Computed values

| formula | system | theory | remark | BE(C 1s) relative to E_vac of the surface prior to adsorption (single-line experimental calibration) [eV] |
|---|---|---|---|---|
| dried non-crystalline SiO₂ with strained, surface-exposed Si and free OH at an areal density of 1.4 nm⁻² | C atom (in C3H5O2; bonded to 3 H and C) of reacted EtCOOH (split into C3H5O2 (on Si) and H (on O)), coverage 0.69 per nm² | HSE06 ΔSCF on r²SCAN+rVV10 geometries | its lab check passed, but had no case like this; one small patch, and a learned potential made the glass; the surface is metastable, as it has a lower form; other products may be lower | 291.22 |